* coincidence interface of C54 TiSi2(001) with N-terminated wurtzite AlN(000-1), lattice-matched with 4:9 surface cells at a relative rotation of 0.1°, AlN lattice strained 2.5% and 1.9%, lattice parameters ordered a < b < c: DFT (r2SCAN) (remark: an idealized interface; a lower structure may exist) nearest-neighbor Si-Al distance across the interface 2.66 angstrom, nearest-neighbor Si-N distance across the interface 1.81 angstrom, nearest-neighbor Ti-Al distance across the interface 2.98 angstrom, nearest-neighbor Ti-N distance across the interface 2.06 angstrom